* (1 1 0)-oriented intermetallic Y5Ag surface [P4/mmm], 5.0 Å thick layer: HSEsol density of states within about 0.2 eV of the Fermi level 1.351 states/eV per atom
* (0 1 0)-oriented B4NP2As surface [Cm], 4.6 Å thick layer: HSE06 electron affinity 5.45 eV
* Hf2TiPd4As4 [P1], Lu substituting for Hf (15-fold site), 1 in 6: r2SCAN lattice constant a 3.868 Å, lattice constant b 6.509 Å, lattice constant c 7.678 Å, mean distance from the doped site to its 15 nearest neighbours 3.085 Å, change in volume per atom 0.662 %
* tantalum cobalt phosphide Ta4CoP [P4/mcc], (1 0 1) slab, 7.7 Å thick layer: r2SCAN mean distance to the nearest neighbour 2.495 Å, distance between the film's outermost nuclei 6.273 Å, shortest distance between two atoms 2.344 Å
* (0 1 0)-oriented Cd2Hg3S3Se2 surface [Imm2], 6.3 Å thick layer: PBEsol electron affinity 4.53 eV
* intermetallic LaPdGa2Al4 [P4/mmm], gold atom occupying a palladium lattice site, 1/4 substitution: PBEsol substitution energy 0.88 eV
* Bi2Sb2Se3Te3 [P2/m], free-standing 2D crystal, number of layers: 2: HSE06+D3 calculated band gap 0.62 eV
* CaLa2CSn [P4/mmm], neutral nitrogen interstitial defect, supercell size: 30 atoms: LDA density of states within about 0.4 eV of the Fermi level 0.414 states/eV per atom
* Ba2La4As3N2 [I4/mmm]: HSE06 (remark: doubtful: it includes the strain energy of another functional's geometry) formation energy -1.38 eV per atom
* Al [I4/mmm], lead on a lattice site, 1/36 substitution: r2SCAN substitution energy 1.80 eV
* CsCrSe2 [R-3m], Cl substituting for Se, 1 in 14: r2SCAN+rVV10 net spin moment of the cell 22 μB, largest spin moment on one atom 3.366 μB
* indium aluminum antimonide In5Al3Sb8 [Cm], neutral indium monovacancy (site 4 of 5), 48-atom cell, μ_i = μ_i(pure element): r2SCAN+rVV10 (remark: doubtful: it includes the strain energy of another functional's geometry) formation energy 2.58 eV
* barium palladium boride BaPd4B [Pnma]: r2SCAN lattice constant a 6.141 Å, lattice constant b 5.640 Å, lattice constant c 12.06 Å
* Fr4ZnP2 [R-3m], neutral P-on-Zn antisite, 28-atom cell: r2SCAN mean outward shift of the defect site's first shell of neighbours 0.023 Å, largest shift of a host atom 0.064 Å
* (1 1 0)-oriented intermetallic Sr2MgAg surface [P4/mmm], 5.5 Å thick layer: HSE06 (remark: doubtful: it includes the strain energy of another functional's geometry) surface energy 0.41 J/m²
* IrB2 [Pmmn]: HSE06 (remark: doubtful: it includes the strain energy of another functional's geometry) formation energy -0.15 eV per atom
* W2MoVSe8 [Pmm2], Sb substituting for W (site 2 of 2), 1 in 4: r2SCAN+rVV10 substitution energy 4.46 eV
* intermetallic Sr3LaPt8 [Cm], neutral lanthanum antisite on the strontium site (next to 1 La, 12 Pt and 3 Sr), supercell size: 36 atoms: r2SCAN+D3(BJ)+SOC density of states within about 0.4 eV of the Fermi level 0.570 states/eV per atom
* K2Pd3Te4 [Fmmm], (001) surface, 13.5 Å film: r2SCAN surface energy 0.09 J/m²
* HfTiS2Se2 [C2/m], free-standing 2D crystal, 1-layer-thick film: r2SCAN electron affinity 5.49 eV
* GeSbSe [C2/m], free-standing 2D crystal, number of layers: 2: PBEsol calculated band gap 0.20 eV
* Mg2Zn3S4Se [Imm2], neutral sulfur monovacancy (site 4 of 4), supercell size: 30 atoms: SOGGA11 calculated widest gap near the Fermi level 1.984 eV, calculated gap between filled and empty levels 1.984 eV
* AuInSn [F-43m], (110) surface, 7.0 Å film: PET-OMat-S (machine-learned potential) surface energy 0.42 J/m²
* rubidium iron selenide RbFeSe2 [C2/c], neutral selenium monovacancy, 32-atom cell, μ_i = μ_i(pure element): PBEsol formation energy 2.10 eV
* intermetallic Ti5MoCu2 [I4/mmm]: HISS density of states within about 0.4 eV of the Fermi level 0.903 states/eV per atom
* CsSbF4 [C2], O substituting for F (1-fold site), 1 in 16: r2SCAN mean distance from the doped site to its nearest neighbour 1.963 Å, change in volume per atom -1.484 %
* copper gold oxide CuAuO2 [P63/mmc], (10-10) slab, 5.2 Å thick layer: PBEsol density of states within about 0.2 eV of the Fermi level 0.608 states/eV per atom, largest spin moment on one atom 0.000 μB
* intermetallic TiMo3 [Immm]: r2SCAN density of states within about 0.4 eV of the Fermi level 0.668 states/eV per atom, shear modulus (Hill average) 86.41 GPa, Young's modulus (Hill average) 229.9 GPa, Poisson's ratio (Hill average) 0.331, longitudinal speed of sound in a polycrystal 6.185 km/s, transverse speed of sound in a polycrystal 3.112 km/s
* intermetallic CoCuSnBi [P3m1]: r2SCAN+rVV10 formation energy 0.15 eV per atom
* titanium tantalum aluminum carbide TiTaAlC [P-6m2], nitrogen atom occupying a carbon lattice site, 1/8 substitution: r2SCAN+SOC (remark: doubtful: it includes the strain energy of another functional's geometry) substitution energy -1.24 eV
* USOCl2 [R3m]: rVV10 volume 24.0 Å³ per atom
* vanadium gallium silicide V5Ga2Si [I4/mcm]: PBEsol density of states within about 0.4 eV of the Fermi level 0.617 states/eV per atom, shear modulus (Hill average) 97.15 GPa, Young's modulus (Hill average) 247.8 GPa, elastic constant C11 361.9 GPa, elastic constant C12 83.60 GPa, elastic constant C13 123.0 GPa